Computed values

compound & symmetry & system & method & remark & result \\
\hline
(110)-oriented Y$_2$CoZn surface & Fm$\bar{3}$m & slab thickness = 9.6 Å & DFT-LDA & - & work function Φ 3.47 eV \\
TiTaNbRu$_3$ & P4mm & - & optB86b-vdW & - & density of states within about 0.4 eV of the Fermi energy 0.763 states/eV per atom \\
(010)-oriented BaPtAuBiSb surface & P2$_1$/m & slab thickness = 9.6 Å & MVS & - & work function Φ 3.79 eV \\
SrLaCoH6 & F-43m & - & PBEsol+SOC & - & density of states within about 0.2 eV of the Fermi energy 0.382 states/eV per atom; maximum local spin moment 0.294 Bohr magnetons; max. abs. orbital moment on a single atom 0.015 Bohr magnetons \\
CaPd4In2Sn & R-3m & - & HSE12s & - & density of states within about 0.4 eV of the Fermi energy 0.277 states/eV per atom \\
YScAs$_2$O$_8$ & I$\bar{4}$m2 & Y$_{Sc}^{0}$ center, 48-atom cell, μ$_i$ = μ$_i$(pure element) & r2SCAN meta-GGA & - & formation energy -1.04 eV \\
(100)-oriented BaCuSn$_3$ surface & I4mm & slab thickness = 9.8 Å & GGA-PBEsol & doubtful & density of states within about 0.2 eV of the Fermi energy 0.304 states/eV per atom \\
Y2ScAg & P4/mmm & (110) surface, 9.9 Å film & EV93 & - & work function Φ 2.57 eV \\
Ga$_7$N$_4$P$_3$ & R3m & - & GGA-PBEsol & - & bulk elastic modulus 119 GPa \\
ordered Sc$_{0.5}$In$_{0.5}$N & C2/c & Cd$_{In}$ center, 1 of 8 replaced & r2SCAN meta-GGA & - & length of lattice vector a 11.23 angstrom; unit-cell edge length b 6.470 angstrom; lattice constant c 5.619 angstrom; average bond length at the dopant site (6 nearest neighbors) 2.367 angstrom; per-atom volume change ΔV/V$_0$ 0.289 % \\
TiSn$_3$S$_3$Se$_5$ & Pm & - & HSE06+D3 & - & V/N 24.7 A^3/atom \\
Ag$_5$Cu$_2$ & C2/m & - & DFT-LDA & - & density of states within about 0.2 eV of the Fermi energy 0.265 states/eV per atom \\
Sc$_9$ZrIn$_2$ & P4/mmm & Hf$_{Sc}$ center (site 2 of 4), dopant: Hf, 11.1% & AM05 & - & density of states within about 0.4 eV of the Fermi energy 1.320 states/eV per atom \\
GaAlPAs & P3m1 & neutral As-on-Al antisite, 36-atom cell, from the pure elements & HSE06 hybrid DFT & doubtful: it includes the strain energy of another functional's geometry & formation energy 2.98 eV \\
Ta$_5$Ru & - & (010)-oriented film, parent-cubic {110} orientation, with a thickness of about 14 Å & GGA-PBEsol & - & length of lattice vector a 3.204 angstrom; unit-cell edge length b 4.609 angstrom; mean nearest-neighbour distance 2.729 angstrom; vertical height h between the lowest and highest atoms 11.34 angstrom \\
(100)-oriented ordered Cd$_{0.4}$Hg$_{0.4}$Zn$_{0.2}$Se surface & I$\bar{4}$m2 & slab thickness = 4.2 Å & HSE06 hybrid DFT & - & electron affinity (EA) 3.73 eV \\
Sn2Mo2S5Se3 & Cm & sheet, 1 layer & HSE06+D3 & - & theoretical E$_g$ (direct) 0.986 eV \\
RaSrCdSb$_2$ & Cmc2$_1$ & - & PET-MAD-S 1.6 (machine-learned potential) & - & heat of formation -1.02 eV/atom \\
Sc$_4$Pt$_2$AgCu & R$\bar{3}$m & - & HSE06 hybrid DFT & - & density of states within about 0.4 eV of the Fermi energy 0.504 states/eV per atom \\
(10$\bar{1}$0)-oriented Mg$_4$Rh$_2$PtAu surface & R$\bar{3}$m & slab thickness = 3.8 Å & MACE-MPA-0 (machine-learned potential) & - & surface formation energy 1.35 J/m2 \\
Mg4Pd6SnPb & C2/m & - & PET-OMAD-S (machine-learned potential) & - & transverse wave speed c$_T$ in a polycrystalline solid 1.836 km s⁻¹; Debye temperature Θ$_D$ from the average sound velocity 242.2 K \\
ZnCN2 & R-3m & neutral Zn vacancy, 32-atom cell, from the pure elements & GGA-PBEsol & doubtful & formation energy 3.46 eV \\
Hf2C & Fd-3m & (110) surface, 8.1 Å film & r2SCAN meta-GGA & - & surface formation energy 3.05 J/m2 \\
LiTlCl$_4$ & C2/m & two-dimensional (2D) nanosheet, 1-layer-thick film & r²SCAN+D4 & - & ionisation energy 8.47 eV \\